Task: estimate the SevenNet-l3i5 (machine-learned potential) result for CoMg2Ca (Cmcm).
Answer: K0 34 GPa